Calculated properties

PBEsol on HSE06 geometries predicts that a pair made of aluminum-site magnesium and oxygen-site nitrogen in α-Al2O3 (charge 0, spin 1, about C1 symmetry, nucleus: N with 3 Al at 1.91 to 2.25 Å and 1 Mg at 2.30 Å, part of the defect and with the most spin) has an isotropic part of the nitrogen-14 hyperfine tensor of 13.0 MHz, an axial part b of the ¹⁴N hyperfine interaction (A∥ = a_iso + 2b) of -17.6 MHz, a ¹⁴N quadrupole coupling constant e²qQ/h of -5.44 MHz and an atomic spin population (Voronoi partitioning) of 1.418 electrons.